- ordered Hf$_{0.5}$Zr$_{0.5}$O$_2$ [Pc, no. 7], Y$_{\mathrm{Hf}}$–La$_{\mathrm{Hf}}$, polar orthorhombic phase, Hf and Zr in alternate (001) planes, charge -1, spin 1/2, about C1 symmetry: DD-PBE0 on HSE06 geometries (remark: this charge is never the stable one) net spin on all the Hf atoms -0.01 electrons, net spin on all the La atoms 0.03 electrons, net spin on all the O atoms 0.98 electrons, net spin on all the Y atoms -0.01 electrons, net spin on all the Zr atoms -0.01 electrons